Calculated properties

compound, symmetry, theory, average volume per atom [Å³ per atom]
CaBe2Sb2, P-3m1, r2SCAN+rVV10, 22